First-principles data

Task: estimate the r2SCAN meta-GGA result for Mo at the Ru(0001)/TiN(111) coincidence interface with N-terminated TiN (most stable site, one solute atom per 1.01 nm², matched at 16:13 surface cells, rotated by 13.9°, TiN strained by 0.3% and 0.3%) (remark: an idealized interface, with no sites tried inside the TiN).
Answer: nearest N neighbour distance from the Mo solute 2.12 angstrom, nearest Ru neighbour distance from the Mo solute 2.66 angstrom, Bader charge of the Mo solute 1.20 e, m_Hirshfeld of the Mo solute 0.00 μ_B and volume of the Voronoi polyhedron around the Mo solute 12.4 Å³